DFT results

formula, space group, method, remark, result
Al4NP2As, R3m, r2SCAN, doubtful: the gap is so narrow that the bands may be inverted, electron effective mass 0.19 m_e
Zr8CoNi3, #89, HSE06, -, cell volume per atom 18 Å3/atom